First-principles data

formula, case, functional, remark, result
homogeneous gas reaction in which AlH(CH₃)₂ and SiH₂Cl₂ swap ligands to yield AlH(CH₃)Cl and SiH₂ClCH₃, -, transition-state theory with Eckart tunneling on r2SCAN-D4//ωB97X-D3(BJ), not checked against measurements, "log10 of the rate constant in cm³ molecule⁻¹ s⁻¹ (100 °C, high-pressure limit) -23.9; log10 of the rate constant in cm³ molecule⁻¹ s⁻¹ (200 °C, high-pressure limit) -22.1; log10 of the rate constant in cm³ molecule⁻¹ s⁻¹ (300 °C, high-pressure limit) -20.8; log10 of the rate constant in cm³ molecule⁻¹ s⁻¹ (400 °C, high-pressure limit) -19.9"
gas-phase protolysis Ir(EtCp)(chd) + HCOOH → Ir(HCOO)(chd) + EtCpH, "EtCpH: 1-ethylcyclopentadiene, chd: 1,3-cyclohexadiene", transition-state theory with Eckart tunneling on r2SCAN-D4//ωB97X-D3(BJ), the same calculation in ωB97M-V missed its lab check on rates, "log10 of the rate constant in cm³ molecule⁻¹ s⁻¹ (100 °C, high-pressure limit) -30.0; log10 of the rate constant in cm³ molecule⁻¹ s⁻¹ (200 °C, high-pressure limit) -26.8; log10 of the rate constant in cm³ molecule⁻¹ s⁻¹ (300 °C, high-pressure limit) -24.7; log10 of the rate constant in cm³ molecule⁻¹ s⁻¹ (400 °C, high-pressure limit) -23.2"
the gas-phase reaction HfCp2Cl2 + HOSiH2OSiH2OH → Hf(OSiH2OSiH2OH)Cp2Cl + HCl, path: proton relay through the neighboring OH; second reactant: a molecular model of a pair of neighbouring silanols; surface modeled: silica, transition-state theory with Eckart tunneling on r2SCAN-D4//ωB97X-D3(BJ), not checked against measurements; the direct proton transfer may be lower, "log10 of the rate constant in cm³ molecule⁻¹ s⁻¹ (100 °C, high-pressure limit) -18.4; log10 of the rate constant in cm³ molecule⁻¹ s⁻¹ (200 °C, high-pressure limit) -18.3; log10 of the rate constant in cm³ molecule⁻¹ s⁻¹ (300 °C, high-pressure limit) -18.2; log10 of the rate constant in cm³ molecule⁻¹ s⁻¹ (400 °C, high-pressure limit) -18.1"
protolytic cleavage of a ligand from WCl₆ by CH₃CH(CH₃)OH yielding W(CH₃CH(CH₃)O)Cl₅ and HCl in the gas phase, -, transition-state theory with Eckart tunneling on PW6B95-D3(BJ)//ωB97X-D3(BJ) (ωB97X-V for some structures), the same calculation in ωB97M-V missed its lab check on rates, "log10 of the rate constant in cm³ molecule⁻¹ s⁻¹ (100 °C, high-pressure limit) -24.1; log10 of the rate constant in cm³ molecule⁻¹ s⁻¹ (200 °C, high-pressure limit) -22.1; log10 of the rate constant in cm³ molecule⁻¹ s⁻¹ (300 °C, high-pressure limit) -20.8; log10 of the rate constant in cm³ molecule⁻¹ s⁻¹ (400 °C, high-pressure limit) -19.9"
the gas-phase oxidative addition Ru(cod)(CO)2 + NH3 → RuH(NH2)(cod)(CO)2, "cod: 1,5-cyclooctadiene", transition-state theory with Eckart tunneling on PBE0-D3(BJ)//ωB97X-D3(BJ), the same calculation in ωB97M-V missed its lab check on rates; may be far slower at low pressure, "log10 of the rate constant in cm³ molecule⁻¹ s⁻¹ (100 °C, high-pressure limit) -25.6; log10 of the rate constant in cm³ molecule⁻¹ s⁻¹ (200 °C, high-pressure limit) -23.2; log10 of the rate constant in cm³ molecule⁻¹ s⁻¹ (300 °C, high-pressure limit) -21.6; log10 of the rate constant in cm³ molecule⁻¹ s⁻¹ (400 °C, high-pressure limit) -20.4"
the gas-phase ligand exchange WF6 + Al(C2H5)3 → W(C2H5)F5 + Al(C2H5)2F, -, transition-state theory with Eckart tunneling on r2SCAN-D4//ωB97X-D3(BJ), not checked against measurements, "log10 of the rate constant in cm³ molecule⁻¹ s⁻¹ (100 °C, high-pressure limit) -16.5; log10 of the rate constant in cm³ molecule⁻¹ s⁻¹ (200 °C, high-pressure limit) -16.2; log10 of the rate constant in cm³ molecule⁻¹ s⁻¹ (300 °C, high-pressure limit) -16.0; log10 of the rate constant in cm³ molecule⁻¹ s⁻¹ (400 °C, high-pressure limit) -15.8"
gas-phase reaction MoF6 + SiH3NHSiH3 → Mo(N(SiH3)2)F5 + HF, second reactant: a molecular model of an imide bridge; surface modeled: silicon nitride, transition-state theory with Eckart tunneling on ωB97M-V//ωB97X-D3(BJ), not checked against measurements, "log10 of the rate constant in cm³ molecule⁻¹ s⁻¹ (100 °C, high-pressure limit) -27.7; log10 of the rate constant in cm³ molecule⁻¹ s⁻¹ (200 °C, high-pressure limit) -25.2; log10 of the rate constant in cm³ molecule⁻¹ s⁻¹ (300 °C, high-pressure limit) -23.4; log10 of the rate constant in cm³ molecule⁻¹ s⁻¹ (400 °C, high-pressure limit) -22.2"
gas-phase oxidative addition Rh(C2H4)(acac) + H2O → RhH(C2H4)(acac)(OH), acac: acetylacetonate, transition-state theory with Eckart tunneling on ωB97M-V//ωB97X-D3(BJ), this method missed its lab check on rates; may be far slower at low pressure, "log10 of the rate constant in cm³ molecule⁻¹ s⁻¹ (100 °C, high-pressure limit) -16.4; log10 of the rate constant in cm³ molecule⁻¹ s⁻¹ (200 °C, high-pressure limit) -15.9; log10 of the rate constant in cm³ molecule⁻¹ s⁻¹ (300 °C, high-pressure limit) -15.4; log10 of the rate constant in cm³ molecule⁻¹ s⁻¹ (400 °C, high-pressure limit) -15.1"
protolytic cleavage of a ligand from WF₆ by (CH₃)₃CNH₂ yielding W((CH₃)₃CNH)F₅ and HF in the gas phase, -, transition-state theory with Eckart tunneling on PW6B95-D3(BJ)//ωB97X-D3(BJ), the same calculation in ωB97M-V missed its lab check on rates, "log10 of the rate constant in cm³ molecule⁻¹ s⁻¹ (100 °C, high-pressure limit) -27.7; log10 of the rate constant in cm³ molecule⁻¹ s⁻¹ (200 °C, high-pressure limit) -25.1; log10 of the rate constant in cm³ molecule⁻¹ s⁻¹ (300 °C, high-pressure limit) -23.3; log10 of the rate constant in cm³ molecule⁻¹ s⁻¹ (400 °C, high-pressure limit) -22.1"
oxidative addition reaction RhCl(PF₃)₂ + N₂H₄ → Rh(NH₂)₂Cl(PF₃)₂ in the gas phase, -, transition-state theory with Eckart tunneling on PW6B95-D3(BJ)//ωB97X-D3(BJ), "the same calculation in ωB97M-V missed its lab check on rates; spin-contaminated; needs a change of spin, so may be far slower; may be far slower at low pressure; the pair may be trapped as a complex", "log10 of the rate constant in cm³ molecule⁻¹ s⁻¹ (100 °C, singlet path, high-pressure limit) -22.9; log10 of the rate constant in cm³ molecule⁻¹ s⁻¹ (200 °C, singlet path, high-pressure limit) -21.2; log10 of the rate constant in cm³ molecule⁻¹ s⁻¹ (300 °C, singlet path, high-pressure limit) -20.0; log10 of the rate constant in cm³ molecule⁻¹ s⁻¹ (400 °C, singlet path, high-pressure limit) -19.1"
the gas-phase silylation Ni(CH2CHCH2)Cp + SiH4 → Ni(CH2CHCH2)(SiH3) + CpH, -, transition-state theory with Eckart tunneling on PW6B95-D3(BJ)//ωB97X-D3(BJ), "not checked against measurements; part of the path wasn't followed, so the barrier may be higher", "log10 of the rate constant in cm³ molecule⁻¹ s⁻¹ (100 °C, high-pressure limit) -30.7; log10 of the rate constant in cm³ molecule⁻¹ s⁻¹ (200 °C, high-pressure limit) -26.4; log10 of the rate constant in cm³ molecule⁻¹ s⁻¹ (300 °C, high-pressure limit) -24.0; log10 of the rate constant in cm³ molecule⁻¹ s⁻¹ (400 °C, high-pressure limit) -22.3"
"GaF₃ + SiH₂Cl₂ → Ga(SiHCl₂)F₂ + HF (silylation, gas phase)", -, transition-state theory with Eckart tunneling on PW6B95-D3(BJ)//ωB97X-D3(BJ), not checked against measurements, "log10 of the rate constant in cm³ molecule⁻¹ s⁻¹ (100 °C, high-pressure limit) -32.0; log10 of the rate constant in cm³ molecule⁻¹ s⁻¹ (200 °C, high-pressure limit) -28.3; log10 of the rate constant in cm³ molecule⁻¹ s⁻¹ (300 °C, high-pressure limit) -25.8; log10 of the rate constant in cm³ molecule⁻¹ s⁻¹ (400 °C, high-pressure limit) -24.0"
protonolysis reaction Al(CH₃)₃(g) + HCl(g) → Al(CH₃)₂Cl(g) + CH₄(g), -, transition-state theory with Eckart tunneling on r2SCAN-D4//ωB97X-D3(BJ), "the same calculation in ωB97M-V missed its lab check on rates; overstated, as the saddle lies below the reactants", "log10 of the rate constant in cm³ molecule⁻¹ s⁻¹ (100 °C, high-pressure limit) -10.5; log10 of the rate constant in cm³ molecule⁻¹ s⁻¹ (200 °C, high-pressure limit) -10.9; log10 of the rate constant in cm³ molecule⁻¹ s⁻¹ (300 °C, high-pressure limit) -11.2; log10 of the rate constant in cm³ molecule⁻¹ s⁻¹ (400 °C, high-pressure limit) -11.4"
gas-phase reaction MoCl5 + Si(OH)2(OSiH3)2 → Mo(OSi(OH)(OSiH3)2)Cl4 + HCl, second reactant: a molecular model of a geminal silanol; surface modeled: silica, transition-state theory with Eckart tunneling on PW6B95-D3(BJ)//ωB97X-D3(BJ), not checked against measurements, "log10 of the rate constant in cm³ molecule⁻¹ s⁻¹ (100 °C, high-pressure limit) -16.6; log10 of the rate constant in cm³ molecule⁻¹ s⁻¹ (200 °C, high-pressure limit) -16.7; log10 of the rate constant in cm³ molecule⁻¹ s⁻¹ (300 °C, high-pressure limit) -16.7; log10 of the rate constant in cm³ molecule⁻¹ s⁻¹ (400 °C, high-pressure limit) -16.7"
addition reaction WOCl₄ + SiH₂Cl₂ → W(SiH₂ClO)Cl₅ in the gas phase, -, transition-state theory with Eckart tunneling on PW6B95-D3(BJ)//ωB97X-D3(BJ), not checked against measurements; may be far slower at low pressure, "log10 of the rate constant in cm³ molecule⁻¹ s⁻¹ (100 °C, high-pressure limit) -26.3; log10 of the rate constant in cm³ molecule⁻¹ s⁻¹ (200 °C, high-pressure limit) -23.9; log10 of the rate constant in cm³ molecule⁻¹ s⁻¹ (300 °C, high-pressure limit) -22.4; log10 of the rate constant in cm³ molecule⁻¹ s⁻¹ (400 °C, high-pressure limit) -21.3"
addition reaction MoOCl₃ + SiH₄ → Mo(SiH₃)(OH)Cl₃ in the gas phase, -, transition-state theory with Eckart tunneling on ωB97M-V//ωB97X-D3(BJ), not checked against measurements; may be far slower at low pressure, "log10 of the rate constant in cm³ molecule⁻¹ s⁻¹ (100 °C, high-pressure limit) -34.9; log10 of the rate constant in cm³ molecule⁻¹ s⁻¹ (200 °C, high-pressure limit) -30.6; log10 of the rate constant in cm³ molecule⁻¹ s⁻¹ (300 °C, high-pressure limit) -27.7; log10 of the rate constant in cm³ molecule⁻¹ s⁻¹ (400 °C, high-pressure limit) -25.6"